DFT results

compound; symmetry; method; remark; mixing energy relative to Al5As3Se3 and Sc5As3Se3 in the Pmm2 structure [meV/atom]
ScAl4As3Se3; Pmm2; DFT-HSE06; doubtful: it includes the strain energy of another functional's geometry; 47.05